Simulation summary

With rSCAN, we obtain for a Cd-on-Mg substitution (CdMg) in half-Heusler NiMgSb (F-43m, #216) (1 in every 8 substituted) (remark: doubtful: it includes the strain energy of another functional's geometry) a substitution energy E<sub>sub</sub> of 0.9 eV.

With LDA, we obtain for a Si-on-Ga substitution (SiGa) (next to 1 P and 3 Sb) in Ga<sub>4</sub>InP<sub>2</sub>Sb<sub>3</sub> (Cm, #8) (1 in every 12 substituted) (remark: doubtful: it includes the strain energy of another functional's geometry) a substitution energy E<sub>sub</sub> of 1.2 eV.

With SevenNet-0 (machine-learned potential), we obtain for a P-on-N substitution (PN) in BiInTi<sub>4</sub>N<sub>2</sub> (P-6m2, #187) (1 in every 8 substituted) a substitution energy E<sub>sub</sub> of 1.6 eV.

With r²SCAN, we obtain for a Se-on-N substitution (SeN) (site 1 of 2) in Mg<sub>3</sub>N<sub>2</sub> (magnesium nitride) (Ia-3, #206) (1 in every 16 substituted) (remark: doubtful) a substitution energy E<sub>sub</sub> of 1.9 eV.

Calculations on Mo substituting for Hf in Hf2S (P63/mmc) (1 in 16) with GGA-PBEsol yield a substitution energy E<sub>sub</sub> of 1.8 eV.

With GGA-PBEsol, we obtain for a N-on-C substitution (NC) (site 3 of 4) in Ti<sub>5</sub>ZrC<sub>6</sub> (P4/mmm, #123) (1 in every 24 substituted) a substitution energy E<sub>sub</sub> of -2.7 eV.

Calculations on Pd substituting for Pt in BaPt4Ge12 (Im-3) (1 in 8) with rev-vdW-DF2 yield a substitution energy E<sub>sub</sub> of 0.5 eV.

With HSE, we obtain for a F-on-O substitution (FO) (next to 2 Pt and 1 Ti) in PtTiO<sub>4</sub> (I4<sub>1</sub>md, #109) (1 in every 24 substituted) (remark: doubtful: it includes the strain energy of another functional's geometry) a substitution energy E<sub>sub</sub> of 0.3 eV.

With r²SCAN, we obtain for I substituting for S in In5Te2Se2S (R3m) (1 in 4) a substitution energy E<sub>sub</sub> of 0.5 eV.

With LDA, we obtain for an Ag-on-Nb substitution (AgNb) in C15 Cr<sub>2</sub>Nb (1 in every 8 substituted) (remark: doubtful: it includes the strain energy of another functional's geometry) a substitution energy E<sub>sub</sub> of 1.3 eV.

With PET-OMat-S (machine-learned potential), we obtain for a Ta-on-Sc substitution (TaSc) (8-fold site) in Ga<sub>2</sub>ZnAgSc<sub>4</sub> (R-3m, #166) (1 in every 16 substituted) a substitution energy E<sub>sub</sub> of 1.7 eV.

With r²SCAN, we obtain for a Na-on-Ta substitution (NaTa) in MoTaN (P4/nmm, #129) (1 in every 8 substituted) a substitution energy E<sub>sub</sub> of 1.7 eV.

Calculations on a Br-on-B substitution (BrB) (5-fold site) in MgB<sub>4</sub> (magnesium tetraboride) (Pnma, #62) (1 in every 32 substituted) with LDA yield a substitution energy E<sub>sub</sub> of 5.0 eV.

Calculations on Si substituting for C (next to 6 Nb) in Nb3WAl2C2 (P3m1) (1 in 8) with r²SCAN+SOC (remark: doubtful: it includes the strain energy of another functional's geometry) yield a substitution energy E<sub>sub</sub> of 3.7 eV.

With LDA, we obtain for a Ru-on-Mo substitution (RuMo) in molybdenum(VI) oxide-II (P2<sub>1</sub>/m, #11) (1 in every 8 substituted) (remark: doubtful: it includes the strain energy of another functional's geometry) a substitution energy E<sub>sub</sub> of 5.7 eV.

Calculations on an I-on-Te substitution (ITe) (site 1 of 3) in Cd<sub>5</sub>MgTe<sub>6</sub> (P-4m2, #115) (1 in every 12 substituted) with GGA-PBEsol yield a substitution energy E<sub>sub</sub> of 0.7 eV.

With MACE-MPA-0 (machine-learned potential), we obtain for Hg substituting for Au (12-fold site) in Au7Cu2 (P-62m) (1 in 21) a substitution energy E<sub>sub</sub> of 0.3 eV.

Calculations on a Hf-on-Ti substitution (HfTi) in TiAg<sub>4</sub>Te<sub>4</sub> (I-42m, #121) (1 in every 4 substituted) with GAM yield a substitution energy E<sub>sub</sub> of -0.4 eV.

With GGA-PBEsol, we obtain for a Cd-on-Ag substitution (CdAg) in AgRuLa<sub>2</sub>C (P4/mmm, #123) (1 in every 6 substituted) a substitution energy E<sub>sub</sub> of -0.1 eV.

With OFR2, we obtain for a Se-on-B substitution (SeB) (site 4 of 4) in CrW<sub>3</sub>B<sub>4</sub> (P1, #1) (1 in every 16 substituted) (remark: doubtful: it includes the strain energy of another functional's geometry) a substitution energy E<sub>sub</sub> of 4.8 eV.

With PET-OMat-S (machine-learned potential), we obtain for a Zr-on-Ga substitution (ZrGa) in GaN (gallium(III) nitride) (1 in every 18 substituted) a substitution energy E<sub>sub</sub> of -1.3 eV.

With SevenNet-l3i5 (machine-learned potential), we obtain for a N-on-O substitution (NO) (next to 2 Li and 1 Ta) in LiTaO<sub>3</sub> (lithium tantalate) (Cmcm, #63) (1 in every 18 substituted) a substitution energy E<sub>sub</sub> of 5.1 eV.

Calculations on an Ir-on-Ag substitution (IrAg) in AgAlTe<sub>2</sub> (silver aluminium telluride) (I-42d, #122) (1 in every 10 substituted) with GGA-PBEsol yield a substitution energy E<sub>sub</sub> of 2.4 eV.

With r²SCAN, we obtain for a Br-on-Se substitution (BrSe) (next to 2 Cd and 2 Zn) in ZnCd<sub>2</sub>Se<sub>3</sub> (Imm2, #44) (1 in every 15 substituted) a substitution energy E<sub>sub</sub> of 1.0 eV.